Ca2BN2F in #62, (001)-oriented surface, film 5.0 angstroms in thickness / r2SCAN+D4 / ionization energy: 3.5 eV